Calculated properties

With r²SCAN, we obtain for hexagonal GaNTi2 (P63/mmc) a DOS within ~0.4 eV of E_F of 0.415 states/eV per atom.
Calculations on orthorhombic Ag12AuSn3 (Amm2) with r²SCAN yield a DOS within ~0.4 eV of E_F of 0.276 states/eV per atom.
Calculations on LaPdSn (Pnma) with r²SCAN yield a DOS within ~0.4 eV of E_F of 0.660 states/eV per atom.
With vdW-DF3-opt2, we obtain for trigonal Nb10Sn7 (P-31m) a DOS within ~0.4 eV of E_F of 0.672 states/eV per atom.